Computed values

Q: What does DFT-HSE06 give for the F_i–C_Si complex in diamond cubic elemental silicon (total magnetic moment 1 μB for q = 0 and 0 μB for q = -1, metastable configuration at q = -1) (remark: one charge is never the lowest (negative U); one charge would lose its carrier to a band; from an extrapolated curve; such barriers missed their lab check, and real ones can be far lower)?
A: The Marcus barrier for electron capture in charge state 0 is 0.10 eV and the Marcus barrier for valence-band hole capture by the -1 charge state is 1.45 eV.

Q: What does DD-r2SCAN give for Hg on Ga's site in zinc-blende GaP (F-43m) (net spin 1 μB at charge 0 and 0 μB at charge -1) (remark: depends on the cell's size; such barriers missed their lab check, and real ones can be far lower)?
A: The Marcus barrier for valence-band hole capture by the -1 charge state is 0.14 eV.

Task: estimate the DD-r2SCAN result for the v_Zr–v_O complex in ordered Hf0.5Zr0.5O2 (Pc, monoclinic) (at an O site coordinated by 1 Hf and 2 Zr (mean distance 2.11 Å), magnetic moment 1 μB in charge state +1 and 0 μB in charge state 0, metastable configuration in charge state +1) (remark: the carrier changes its orbital on the way; the host also self-traps holes; such barriers missed their lab check, and real ones can be far lower).
Answer: Marcus barrier for valence-band hole capture by the 0 charge state 0.00 eV